Simulation summary

## CF3 adsorbed on α-cristobalite SiO2(101) with 4.9 × 10¹⁴ single silanols per cm², molecular adsorption, coverage 0.61 nm⁻²
RPBE-D3//r2SCAN+rVV10 results
remark: the same calculation in r2SCAN+rVV10 missed its lab check; at best metastable, as a reacted form is lower in r2SCAN+rVV10
electronic adsorption energy ΔE_ads, exothermic negative: -0.13 eV

## H_fcc/Ru(0001) at θ_H = 1, F atom (in C2H2F3O2; bonded to C; one of 3 alike) of reacted CF3COOH (turned into C2H2F3O2 (with H from the slab, on Ru)), at a coverage of 0.99/nm²
RPBE ΔSCF on r2SCAN+rVV10 geometries results
remark: not checked against measurements; other products may be lower
BE(F 1s) + Φ(adsorbate-free surface) − BE(F 1s, F bonded to C in CF3COOH gas): -1.83 eV

## gaseous Mo(NtBu)Br⁺, triplet, cation of: bromo(tert-butylimido)molybdenum
B2GP-PLYP-D3(BJ)//ωB97X-D3(BJ) results
remark: the singlet is spin-contaminated, so the true gap is probably about twice this; spin-contaminated
ΔE(triplet → singlet) excluding zero-point energy: 0.04 eV

## a-InGaZnO4 (low density, 5.53 g/cc), Ga atom (bonded to 4 O; 3.92 Å from the defect) at an O vacancy (charge 0; the missing O was bonded to 1 Ga and 3 Zn; nearest metals Zn at 1.7 Å, Ga at 1.8 Å, Zn at 2.2 Å, Zn at 3.3 Å and Zn at 3.5 Å)
r²SCAN results
remark: not checked against measurements; a learned potential made the glass; with the core hole its sign may differ
initial-state Ga 1s core-level shift (CLS) from the mean Ga binding energy in the defect-free film: -0.06 eV
initial-state contribution to the Ga 1s binding energy shift, referenced to the same atom with no defect present: -0.09 eV

## a 6-atom Ni cluster on bare AlN(10-10), unreacted with the surface
GGA-PBEsol results
remark: the same calculation in r2SCAN+rVV10 missed its lab check
energy of the heaped or upright form less the flat-lying form: 0.10 eV

## amorphous indium gallium zinc oxide with an atomic ratio of In:Ga:Zn = 10:1:1, O atom (bonded to 3 In and 1 Zn; 2.97 Å from the defect) at interstitial H (charge -1; as H on metal; nearest metals In at 2.0 Å, In at 2.0 Å, In at 2.5 Å, In at 3.0 Å and Zn at 3.1 Å)
r²SCAN results
remark: not checked against measurements; a learned potential made the glass; usually not the lowest form at this charge; without the cell's charged background, about 0.2 eV higher per unit of positive charge; with the core hole its sign may differ
initial-state O 1s core-level shift (CLS) from the mean O binding energy in the defect-free film: -0.52 eV
initial-state contribution to the O 1s binding energy shift, referenced to the same atom with no defect present: 0.00 eV

## Ta2Si (#140), Ta-rich by 0.2 at.%
r2SCAN + transition-state theory with r2SCAN vibrations results
remark: this method missed its lab check on diffusion in compounds; a lower path may exist
local Arrhenius slope −kB ∂ln D/∂(1/T) at 300 °C for net-transport, non-tracer D of Ta along c: 2.50 eV
base-10 logarithm of the net-transport diffusion coefficient of tantalum along [001], as distinct from its tracer value, in cm²/s at 100 °C: -37.4
base-10 logarithm of the net-transport diffusion coefficient of tantalum along [001], as distinct from its tracer value, in cm²/s at 300 °C: -25.6
base-10 logarithm of the net-transport diffusion coefficient of tantalum along [001], as distinct from its tracer value, in cm²/s at 400 °C: -22.3
Arrhenius pre-exponential term for net Ta transport diffusivity along [001], not tracer diffusivity: 0.0003 cm²/s
activation volume for net-transport (non-tracer) diffusion of Ta along the c axis: 0.29 atomic volumes

## a-TiO2 slab with 4.1 surface OH per nm², reaction HfCl4 → HfCl4* (between the inhibitors) at a full inhibitor layer of 3-hexyne (bound by hexyne + H* → C6H11*; 2.7 per nm²), 1.46 nm² slab cell, gas phase at 10 Pa
transition-state theory on rev-vdW-DF2//r2SCAN+rVV10 results
remark: not checked against measurements; a lower path may exist; from a constrained structure, not a true saddle; one patch of a glass that a learned potential made; the top may be a constrained point on the way into the layer; with estimated vibrations
log10 of the first-order rate constant for reaction of the adsorbed species, in s⁻¹, at 250 °C: -2.1

## TaN (#187), freestanding 1.78-nm-thick (10-10)-oriented thin film, [0001] transport at 300 K, 14 atomic planes, top and bottom surfaces differ, upper one terminated by Ta
RPBE on rescaled r2SCAN geometries results
remark: not checked against measurements
ballistic conductance per unit width: 7.05 G₀/nm
ballistic conductance per unit area: 0.304 ×10¹⁵ S/m²
ballistic conductance per area normalized to the bulk value: 10.9
fraction of bulk conductivity at the same constant scattering time: 10.1

## pristine TiN(100), tricarbonyl(trimethylenemethane)ruthenium adsorbed on a full inhibitor layer of butanal (bound by butanal → C4H7O* + ½ H2; 5.6 per nm²), less one molecule per cell,, 1.78 nm² slab cell, gas phase at 10 Pa
transition-state theory on r2SCAN+rVV10 results
remark: not checked against measurements; with estimated vibrations
log10 θeq of the intact molecule at 250 °C, neglecting reactions: -8.8

## amorphous HfO2 with 6.7 OH per nm², diethyl disulfide adsorbed, 1.19 nm² cell
transition-state theory on optB88-vdW//r2SCAN+rVV10 results
remark: not checked against measurements; one patch of a glass that a learned potential made
Arrhenius activation energy Ea,des for desorption of the intact molecule, T = 250 °C: 1.24 eV
log10 of the first-order rate constant for molecular desorption in s⁻¹ at 150 °C: 2.5
log10 of the first-order rate constant for molecular desorption in s⁻¹ at 250 °C: 5.3
log10 of the first-order rate constant for molecular desorption in s⁻¹ at 350 °C: 7.2
log10 of the first-order rate constant for molecular desorption in s⁻¹ at 450 °C: 8.6

## C (#227), Ru_C
HSE results
zero-phonon line energy E_ZPL for capture of a hole by the defect with charge -1: 4.92 eV
dFC (hole capture, initial charge state -1): 0.35 eV
average phonon energy ⟨ħω⟩ for hole trapping at a defect of charge -1: 89 meV
lower bound to the Huang-Rhys S factor for hole capture at a centre in charge state -1: 3.9
classical activation barrier to radiationless hole capture at a centre of charge -1: 15.03 eV
luminescence peak if a centre of charge -1 captures a hole radiatively: 4.57 eV

## aqueous Si-O scission with F⁻ as the etching species (SiF3-OSi(OH)3 cluster for SiO2), associative attack at 1 molar etchant, with 3 more water molecules included explicitly
ωB97M-V/C-PCM//B3LYP-D4 results
remark: this method missed its lab check
Gibbs free energy barrier at 25 °C (largest rise from the reactants or any preceding minimum): 49.3 kJ/mol
base-10 logarithm of the per-bond Eyring rate in s⁻¹ at 25 °C and an etchant concentration of 1 mol L⁻¹: 4.2

## gaseous MoMe2, name: dimethylmolybdenum
ωB97M-V//ωB97X-D3(BJ) results
E(cation//cation) − E(cation//neutral): -0.08 eV

## the gas-phase dissociative ionization e⁻ + NEtMe → CH3CH2NCH2 + H⁺ + 2 e⁻, parent molecule: ethylmethylaminyl radical
r2SCAN-D4//ωB97X-D3(BJ) results
remark: not checked against measurements
thermodynamic threshold (T = 0 K): 15.27 eV

## β-Si3N4(0001) with 6.0 NH2 and 6.0 NH per nm², band of the C-H stretch of CH3 bonded to N (the highest in wavenumber of 3 such; 3 modes per cell) at the reacting site after the step N-H* + Hf(NMe2)4 → N-Hf(NMe2)3* + HNMe2, 1.5 nm² cell
rev-vdW-DF2 results
remark: such values missed their lab check in r2SCAN+rVV10; the product may have lower forms
ω_harm (intensity-weighted mean): 2997 cm-1